## aminated monoclinic HfO2(001) slab (bridging NH2: 3.8 nm⁻², bridging OH: 3.8 nm⁻²) with 0.9 HF nm⁻² adsorbed, simulation cell with a 1.05 nm² cross-section parallel to the surface
HSE06//r²SCAN+rVV10 results
remark: a rebuilt layer, which a real surface needn't reach; the starting surface has a lower form
valence band maximum of the slab relative to vacuum: -5.53 eV
lowest unoccupied state of the slab, referenced to the vacuum level: -0.66 eV